Simulation summary

DFT (PBEsol) gives the Ru(0001)/β-Si₃N₄(0001) CSL heterointerface containing O (interfacial solute density of one atom per 1.58 nm², 25:3 surface cells in coincidence at 30°, Si₃N₄ side strained by 2.6% and 2.6%) (remark: not checked against measurements; an idealized interface, with no sites tried inside the Si3N4) a segregation energy from an interstitial site in bulk Ru (negative if bound) (most stable site) of -3.16 eV.
DFT (r2SCAN) predicts that O solute at the (112̄3)[11̄00] symmetrical tilt grain boundary in hcp Ru (solute in its most stable interstitial site, area per solute 0.83 nm²) (remark: this method missed its lab check) has a segregation energy from an interstitial site in bulk Ru (negative if bound) of -1.72 eV.